First-principles data

crystal & symmetry & method & crystal density [g/cc] & energy relative to competing phases [meV per atom] & cohesive energy [eV/atom] & density of states at the Fermi level [per eV per atom] \\
\hline
Co$_5$BaSb$_3$ & Cmcm & r2SCAN meta-GGA & 7.84 & 226 & 3.80 & 0.47 \\